With PBEsol ΔSCF on r2SCAN+rVV10 geometries, we obtain for an O atom (bonded to C, and to Hf of the surface) of intact adsorbed Mo(CO)6 on clean (001)-oriented monoclinic HfO2 surface (surface concentration Γ = 0.95 nm⁻²) (remark: its lab check passed, but had no case like this; the surface is metastable, as it has a lower form; a bond of the surface opens) an O 1s core-level binding energy (CLBE, from the surface's pre-adsorption vacuum level, aligned to one measured peak) of 538.57 eV and an E_B(O 1s) − E_B(substrate O 1s) of 2.38 eV.